## ordered Mg<sub>0.5</sub>Cd<sub>0.5</sub>Te (P-4m2)
r2SCAN+rVV10 results
c<sub>v</sub> at 298 K: 0.244 J g⁻¹ K⁻¹

## Y2CS (R-3m)
r2SCAN meta-GGA results
V/N: 19 Å³ per atom